First-principles data

Compound & System & Functional & Remark & ¹⁷O NMR quadrupolar coupling parameter C_Q [MHz] \\
\hline
non-crystalline InGaZnO₄ formed by cooling at 3 kelvin per picosecond & O atom (bonded to 2 In, 1 Ga and 1 Zn; 2.95 Å from the defect) at an O vacancy holding one H (charge -1; as H on metal; the missing O was bonded to 3 In; nearest metals In at 1.6 Å, In at 2.1 Å, In at 2.2 Å, Ga at 2.9 Å and Ga at 3.5 Å) & HSE06 on r2SCAN geometries & such values missed their lab check; a learned potential made the glass; metals trap two of the electrons, and in HSE06 such forms are almost never as stable as charge +1 & -2.13 \\